Computed values

Y4SiSe3 (I4/mmm) was studied in AM05, where its density of states within about 0.4 eV of the Fermi level equals 0.350 states/eV per atom.
The (10-10) face of IrGa2 (P-62m, hexagonal) (slab thickness = 18.4 Å) was studied in r2SCAN, where its work function equals 4.82 eV.
Within MACE-MPA-0 (machine-learned potential), the (11-20) face of nickel monoaluminide (P3m1, trigonal) (slab thickness = 8.2 Å) is found to have a surface energy of 1.51 J/m2.
Within PBEsol, Bi substituting for Al in NiAs-type AlAs (4.17% Bi) is found to have a density of states within about 0.4 eV of the Fermi level of 0.244 states/eV per atom.
Within GAM, a 2D slab of VPt3S3Se5 (Cm, monoclinic) (2 ML) is found to have a magnetic moment of 0.08 μB/atom.
Neutral antisite Se on the Sn sublattice (Se_Sn) (site 2 of 2) in TaSn3Se8 (P-3m1, trigonal) (simulation box of 36 atoms) was studied in r2SCAN+D3(BJ), where its mean outward shift of the defect site's first shell of neighbours equals -0.036 Å and its largest shift of a host atom equals 0.039 Å.
The (11-20) face of CoCu (R-3m, rhombohedral) (slab thickness = 7.4 Å) was studied in r2SCAN, where its surface energy equals 2.21 J/m2.
Within PBEsol, the (100) face of BaScSi (P4/nmm, tetragonal) (slab thickness = 4.8 Å) is found to have a density of states within about 0.2 eV of the Fermi level of 1.689 states/eV per atom.